{"compound": "reaction Ru(PhEt)(chd)* → Ru(chd)* + PhEt* on Ru(0001) precovered with 1.3 PhEt per nm²", "system": "1.59 nm² cell, PhEt: ethylbenzene, chd: 1,3-cyclohexadiene", "method": "harmonic transition-state theory on rev-vdW-DF2", "remark": "this method missed its lab check on clean surfaces' barriers; the saddle is mainly another motion than the bond's breaking; may be too fast, as any rise to the separated fragments isn't counted", "log10(k_1/s⁻¹), forward step, T = 200 °C": 2.6, "log10(k_1/s⁻¹), forward step, T = 300 °C": 4.5, "log10(k_1/s⁻¹), forward step, T = 400 °C": 5.8}